| formula | case | method | remark | result |
|---|---|---|---|---|
| perovskite SrZrO3 with 1 Bi for Sr and 1 Na for Sr in 8 formula units | lowest arrangement found, stress-free, space group P1 | r2SCAN+rVV10 | not checked against measurements; functionals give different space groups | calculated bandgap energy 4.03 eV |
| BaZrO3 (perovskite, 8 f.u.) with 1 N-for-O and 1 F-for-O substitutions | minimum-energy arrangement among those tried, cell and ions relaxed to zero stress, Pmm2 | LDA | not checked against measurements; its symmetry isn't settled | calculated bandgap energy 2.84 eV |
| wz-ZnO with Al and compensating vacancies on 4.17% and 2.08% of the cation lattice sites, respectively | no applied stress, one SQS realization with cell contents Zn45Al2O48 | PBEsol | the same calculation in HSE06 missed its lab check | calculated bandgap energy (counting any defect levels) 0.52 eV |
| polar orthorhombic (Pca21) ZrO2 with La on 6.25% of the cation sites and Nb on 6.25% of the cation sites | (001) film at -2% biaxial strain, one quasi-random Zr28La2Nb2O64 cell, uniform polarization reversal with oxygen crossing the cation planes, through Pbcm | HSE06 on r2SCAN+rVV10 geometries | - | calculated bandgap energy (at the transition state) 4.71 eV |
| antipolar orthorhombic (Pbca) Hf0.75Zr0.25O2 with La on 12.5% of the cation sites and compensating vacancies on 3.12% of the O sites | stress-free, one quasi-random Hf21Zr7La4O62 cell | HSE06 on r2SCAN+rVV10 geometries | not checked against measurements | calculated bandgap energy (counting any defect levels) 5.47 eV |
| polar orthorhombic (Pca21) ZrO2 with Y on 6.25% of the cation sites and V on 6.25% of the cation sites | stress-free, one quasi-random Zr28Y2V2O64 cell, uniform polarization reversal with the polar and spacer layers swapping roles | HSE06 on r2SCAN+rVV10 geometries | - | calculated bandgap energy (at the transition state) 3.50 eV |
| SrZrO3 (perovskite) with vacancy concentrations of 1/8 V_Zr and 2/8 V_O per formula unit | relaxed to zero stress, lowest-energy configuration sampled, SG P1 | HSE06 on r2SCAN+rVV10 geometries | not checked against measurements; the perovskite cell is partly reconstructed | calculated bandgap energy 4.73 eV |
| substoichiometric antipolar Pbca ZrO2 missing 1.56% of its oxygen atoms, with the vacancies uncompensated | constrained to polar-phase (001) (ε_biaxial = -2%), own most stable orientation, Zr32O63 per cell | HSE06 on r2SCAN+rVV10 geometries | not checked against measurements | calculated bandgap energy (counting any defect levels) 2.26 eV |
| antipolar orthorhombic (Pbca) ZrO2 with Ca on 6.25% of the cation sites and compensating vacancies on 3.12% of the O sites | clamped to the polar phase's (111) plane at +2% biaxial strain, in its own lowest orientation, one quasi-random Zr30Ca2O62 cell | r²SCAN | not checked against measurements | calculated bandgap energy (counting any defect levels) 4.13 eV |
| B3 (zinc blende) Zn0.67Mg0.33O with 4.17% of the anion sites substituted by S | no applied stress, one SQS realization with cell contents Zn32Mg16O46S2 | r2SCAN+rVV10 | the same calculation in HSE06 missed its lab check | calculated bandgap energy (counting any defect levels) 1.85 eV |
| polar orthorhombic HfO2 (space group 29) with cation-site Sr at 6.25% and compensating O vacancies on 3.12% of the O sublattice | (111) layer, +2% biaxial strain, one quasi-random Hf30Sr2O62 structure, lowest polarization-inversion path found with no constraint on the path, 32 formula units | HSE06 on r2SCAN+rVV10 geometries | the polar phase is strongly distorted; the saddle is unconfirmed | calculated bandgap energy (at the transition state) 5.65 eV |
| wurtzite AlN alloyed with Be and Zr at 12.5% and 12.5% of the cation sites, respectively | no applied stress, one SQS realization with cell contents Al36Be6Zr6N48 | HSE06 on r2SCAN+rVV10 geometries | this method missed its lab check | calculated bandgap energy (counting any defect levels) 3.38 eV |
| polar orthorhombic HfO2 (space group 29) with cation-site Gd at 12.5% and compensating O vacancies on 3.12% of the O sublattice | (111) layer, 0% biaxial strain, one quasi-random Hf28Gd4O62 structure, lowest polarization-inversion path found with no constraint on the path, 32 formula units | HSE06 on r2SCAN+rVV10 geometries | 4f levels left out | calculated bandgap energy (at the transition state) 5.58 eV |
| polar orthorhombic (Pca21) Hf0.5Zr0.5O2 with Sn on 6.25% of the cation sites | (111) film at -2% biaxial strain, one quasi-random Hf15Zr15Sn2O64 cell, uniform polarization reversal with the polar and spacer layers swapping roles | HSE06 on r2SCAN+rVV10 geometries | - | calculated bandgap energy (at the transition state) 5.56 eV |
| 8-formula-unit perovskite BaZrO3 cell containing 1 Ga in place of Zr and 1 H on interstitial sites | relaxed to zero stress, lowest-energy configuration sampled, SG P1 | LDA | not checked against measurements | calculated bandgap energy 3.23 eV |
| Ruddlesden-Popper Sr4Ti3O10 with 2 Ba for Sr in 2 formula units | lowest arrangement found, stress-free, space group Cm | HSE06 on r2SCAN+rVV10 geometries | not checked against measurements | calculated bandgap energy 3.31 eV |
| Mg-doped monoclinic HfO2 (P21/c) with Mg on 6.25% of cation sites and charge-compensating vacancies on 3.12% of O sites | in-plane cell vectors of the polar phase's (111) plane scaled by -2% biaxial strain, own orientation of lowest energy, one special quasi-random Hf30Mg2O62 cell | LDA | not checked against measurements; the monoclinic phase is strongly distorted | calculated bandgap energy (counting any defect levels) 3.98 eV |
| 8-formula-unit perovskite BaZrO3 cell containing 1 In in place of Zr and 1 H on interstitial sites | most stable configuration found, stress-free, Pm symmetry | DD-PBE0 on r2SCAN+rVV10 geometries | not checked against measurements | calculated bandgap energy 5.07 eV |
| antipolar orthorhombic (Pbca) ZrO2 with Zn on 3.12% of the cation sites and compensating vacancies on 1.56% of the O sites | clamped to the polar phase's (111) plane at -2% biaxial strain, in its own lowest orientation, one quasi-random Zr31ZnO63 cell | LDA | not checked against measurements | calculated bandgap energy (counting any defect levels) 3.55 eV |
| Pr-doped monoclinic ZrO2 (P21/c) with Pr on 18.8% of cation sites and charge-compensating vacancies on 4.69% of O sites | no applied stress, one SQS realization with cell contents Zr26Pr6O61 | HSE06 | not checked against measurements; 4f levels left out | calculated bandgap energy (counting any defect levels) 5.35 eV |
| wz-Al0.75Sc0.25N with Zr and compensating vacancies on 6.25% and 2.08% of the cation lattice sites, respectively | Al32Sc12Zr3N48 SQS (one configuration), (0001) film strained biaxially by -2%, homogeneous +P to -P or reverse switching through the layered hexagonal structure | HSE06 on r2SCAN+rVV10 geometries | - | calculated bandgap energy (at the transition state) 2.75 eV |
| 12.5 cat.% Al-doped tetragonal (P42/nmc) ZrO2 with charge-compensating vacancies on 3.12% of the oxygen sites and the dopants filling consecutive cation planes perpendicular to the c axis of the polar phase | fully relaxed Zr28Al4O62 supercell | HSE06 on r2SCAN+rVV10 geometries | not checked against measurements | calculated bandgap energy (counting any defect levels) 5.60 eV |
| wurtzite ZnO with Hf on 4.17% of the cation sites and compensating vacancies on 4.17% of the cation sites | stress-free, one quasi-random Zn44Hf2O48 cell | HSE06 on r2SCAN+rVV10 geometries | this method missed its lab check | calculated bandgap energy (counting any defect levels) 2.26 eV |
| (Zn, Hf) co-doped layered hexagonal GaN with 16.7% Zn and 16.7% Hf on the cation sites, layers held flat | lattice-matched in plane to wurtzite (0001), biaxially strained by +2%, one SQS supercell (Ga32Zn8Hf8N48) | LDA | the same calculation in HSE06 missed its lab check | calculated bandgap energy (counting any defect levels) 1.38 eV |
| tin-doped tetragonal-phase HfO2 (P42/nmc), doping level 6.25% of cation sites | in-plane cell vectors of the polar phase's (001) plane scaled by 0% biaxial strain, own orientation of lowest energy, one special quasi-random Hf30Sn2O64 cell | LDA | not checked against measurements; the tetragonal cell is distorted, and is tetragonal only on average | calculated bandgap energy (counting any defect levels) 4.10 eV |
| beryllium and zirconium co-doped zinc blende AlN, 25 at.% Be and 25 at.% Zr on the cation sublattice | no applied stress, one SQS realization with cell contents Al24Be12Zr12N48 | HSE06 on r2SCAN+rVV10 geometries | this method missed its lab check | calculated bandgap energy (counting any defect levels) 2.99 eV |
| t-Hf0.5Zr0.5O2:Tm (P42/nmc) with 6.25% Tm on the cation sublattice and 1.56% charge-compensating V_O on the O sublattice | no applied stress, one SQS realization with cell contents Hf15Zr15Tm2O63 | HSE06 | not checked against measurements; 4f levels left out | calculated bandgap energy (counting any defect levels) 5.82 eV |
| layered hexagonal (held flat) AlN with Mg on 16.7% of the cation sites and Hf on 16.7% of the cation sites | clamped to the wurtzite phase's (0001) plane at +2% biaxial strain, one quasi-random Al32Mg8Hf8N48 cell | LDA | the same calculation in HSE06 missed its lab check | calculated bandgap energy (counting any defect levels) 0.84 eV |
| P21/c monoclinic phase of HfO2 with Mg dopants on 6.25% of cation sites and Mo co-dopants on 6.25% | no applied stress, one SQS realization with cell contents Hf28Mg2Mo2O64 | HSE06 on r2SCAN+rVV10 geometries | not checked against measurements | calculated bandgap energy (counting any defect levels) 3.00 eV |
| wurtzite AlN alloyed with Ca and Ti at 16.7% and 16.7% of the cation sites, respectively | Al32Ca8Ti8N48 SQS (one configuration), (0001) film strained biaxially by -3%, homogeneous +P to -P or reverse switching through the layered hexagonal structure | HSE06 on r2SCAN+rVV10 geometries | - | calculated bandgap energy (at the transition state) 2.35 eV |
| antipolar Pbca-HfO2 with 6.25% of the host cations replaced by indium and 1.56% of the oxygen sites left vacant to compensate | in-plane cell vectors of the polar phase's (111) plane scaled by -2% biaxial strain, own orientation of lowest energy, one special quasi-random Hf30In2O63 cell | HSE06 on r2SCAN+rVV10 geometries | not checked against measurements | calculated bandgap energy (counting any defect levels) 5.11 eV |
| perovskite SrHfO3 with 2 Bi substituting for Sr and 1 Sr vacancy per 8 formula units | most stable configuration found, stress-free, Pm symmetry | LDA | not checked against measurements | calculated bandgap energy 3.61 eV |